rVV10 gives InAl3P3Sb in P3m1 a shear modulus (Hill average) of 35.30 GPa, a Young's modulus (Hill average) of 89.50 GPa, an elastic constant C11 of 115.2 GPa, an elastic constant C12 of 42.37 GPa and an elastic constant C13 of 31.21 GPa.

HISS predicts that Cs2GaF5 in P4/mmm (remark: without LO-TO splitting) has a highest zone-center phonon of 525 cm-1.

SCAN predicts that YNiHgSi2 in I-4m2 has a formation energy of -0.4 eV/atom.

PBEsol+SOC gives NiCoS2 in R-3m a density of states within about 0.2 eV of the Fermi level of 0.842 states/eV per atom, a largest spin moment on one atom of 0.583 μB and a largest orbital moment on one atom, in size of 0.122 μB.

rMS-RPBEl gives Zr6Al2P in P-62m a formation energy of -0.6 eV/atom.

r2SCAN predicts that Y5SbBi4 in Immm has a calculated band gap of 0.0 eV.

LDA predicts that Ba3PtN in Pm-3m has a density of states within about 0.2 eV of the Fermi level of 0.587 states/eV per atom.

r2SCAN gives La6As2SbBi3 in C2/m (at 3 GPa) a lowest optical phonon at the zone centre (negative if imaginary) of 46.73 cm⁻¹.

Stillinger-Weber (force field) predicts that zinc-blende CdSe in F-43m (+1% uniaxial strain along [110]) has an energy relative to the unstrained cell of 0.691 meV/atom and a uniaxial stress, positive in tension of 0.798 GPa.

PBEsol gives Ca4AsSbO in I4mm a volume of 24 Å³/atom.

HSE06+BSE predicts that AlAsO4 in Fd-3m has a refractive index at 589 nm with excitons of 1.868. Experiment gives AlAsO4 (trigonal, P3121) a refractive index of 1.596 (at 589.6 nm).

HSE06 gives CdMg3S4 in R-3m a volume of 18 Å³/atom.